GdBiTe in #129
functional: r²SCAN
E_form: -1.19 eV atom⁻¹

K2LiGaAs2 in Ibam
functional: DD-r2SCANH with spin-orbit coupling
calculated band gap Eg: 2.13 eV

B4H4S6 in #1
functional: r2SCAN+D4
E_form: -0.33 eV atom⁻¹

La2NdAu3Te3 in #189
functional: GGA-PBE
average volume per atom: 28.9 Å3/atom

ThI2Br2 in #109
functional: HSE06
calculated band gap Eg: 3.44 eV

Li3Cr2O5 in #1
functional: r2SCAN+U
average volume per atom: 8.6 Å3/atom

Na4TlBr5 in Immm
functional: HSE06
calculated band gap Eg: 3.73 eV

KOs2In9 in P6/mmm
functional: r²SCAN
E_form: -0.07 eV atom⁻¹

LaPtAl2 in #63
functional: r²SCAN
E_form: -1.02 eV atom⁻¹

Ca2Y2SiS3 in Pmmn
functional: r²SCAN
net spin moment: 0.00 Bohr magnetons per atom

SrPtSi in P21/c
functional: r²SCAN
average volume per atom: 23.0 Å3/atom

SrLa3Cu4O12 in #204
functional: r²SCAN
net spin moment: 0.00 Bohr magnetons per atom